DFT results

Crystal  System  Method  Remark  Result
InP(110) (clean surface)  reaction H2S(g) → SH* + H* (dissociative adsorption; SH goes to the In atom and H to the P atom) at two bonded surface atoms (bare In and bare P), in-plane supercell area of 1.47 nm²  r2SCAN+rVV10  -  zero-point vibrational energy (ZPVE) correction to the barrier from the adsorbed state -0.09 eV; vibrational zero-point contribution to the saddle-point energy relative to the reactants at infinite separation -0.03 eV; zero-point energy correction to the adsorption energy before reaction 0.06 eV; zero-point correction to the reaction energy (from the separated reactants to the product) 0.05 eV
amorphous oxide with a metal composition of In:Ga:Zn = 1:3:6  O atom (neighbours Ga at 1.83 Å (which has 4 O), Zn at 1.89 Å (4 O), Zn at 1.95 Å (4 O)), defect-free, melt-quenched sample 2, broadened by 1 eV, energy scale aligned to the experimental peak of ZnO  r2SCAN with a full core hole  such values missed their lab check; a learned potential made the glass  E_onset (O K-edge, σ = 0.25 Mb) 532.37 eV; O K-edge XAS centroid (528–548 eV) 538.70 eV; position of the 1st of 3 absorption peaks at the O K edge 534.1 eV; absorption peak position E_peak at the O K edge (peak 2 of 3) 538.0 eV; O K-edge absorption peak energy (3rd of 3 peaks) 547.0 eV
low-density amorphous structure of InGaZnO4 at 5.24 grams per cubic centimetre  In atom (bonded to 5 O; 2.56 Å from the defect) at interstitial H (charge +1; as a hydroxyl; nearest metals In at 2.6 Å, Zn at 2.6 Å, Ga at 2.7 Å, In at 2.8 Å and Zn at 2.8 Å)  DFT-r2SCAN  such values missed their lab check, which had only other elements; a learned potential made the glass  quadrupole coupling constant C_Q of ¹¹⁵In -203 MHz; quadrupolar asymmetry parameter ηQ 0.65
the aqueous cleavage of the Si-C bond of Si(CH2SiH3)F2-CH2SiH3 (a cluster model of SiC or SiCO) by F⁻  3 further explicit waters, etchant at 1 mol/L, associative path  r2SCAN-D4/SMD//B3LYP-D4  this method missed its lab check; the change with temperature is unreliable; B3LYP-D4 and ωB97M-V disagree, so the saddle may be misplaced  log10 of the Eyring rate constant per bond (s⁻¹) at 80 °C and 1 M etchant -10.6
C40 MoSi2  Cu_i  DD-RSH-CAM + a hydrogenic model with r2SCAN's band mass  an unsure finite-size correction; a lower state may be missing; less sure for a partly filled d or f shell; this method missed its lab check  ε(+/0) − Ev 0.36 eV; Ec − ε(+/0) 0.00 eV
reaction WCl6(g) + 5 SiH2Cl2(g) → WSi2(s) + 3 SiCl2(g) + 10 HCl(g)  -  RPBE//rev-vdW-DF2  this method missed its lab check, putting depositions too far uphill  reaction energy without zero-point or thermal corrections 6.70 eV; free energy change of the reaction at 200 °C, 1 bar of each gas 1.78 eV; free energy change of the reaction at 300 °C, 1 bar of each gas 0.83 eV; free energy change of the reaction at 400 °C, 1 bar of each gas -0.12 eV
amorphous oxide with a metal composition of In:Ga:Zn = 2:1:1  O atom (neighbours Ga at 1.85 Å (which has 4 O), Ga at 1.89 Å (4 O), In at 2.40 Å (6 O); 2.05 Å from the defect) at an O vacancy (charge +1; the missing O was bonded to 1 In, 1 Ga and 1 Zn; nearest metals Zn at 1.7 Å, Ga at 2.0 Å, In at 2.2 Å, Ga at 2.8 Å and Zn at 3.5 Å)  DFT-r2SCAN  not checked against measurements; a learned potential made the glass; it may ionize in a larger cell; this form is never the stable one in HSE06  isotropic ¹⁷O hyperfine constant a_iso -40.3 MHz; principal ¹⁷O hyperfine coupling constant of smallest magnitude -31.8 MHz; intermediate-magnitude ¹⁷O A-tensor principal component -32.0 MHz; principal ¹⁷O hyperfine coupling constant of largest magnitude -57.0 MHz
single W adatom on the Cu_0.75In_0.25 top layer of Cu(100)  -  r2SCAN+rVV10  the adatom is metastable, as it's lower once it enters or rearranges the surface; functionals disagree on its spin; the added element's arrangement is assumed  energy change on exchange with a surface atom -1.683 eV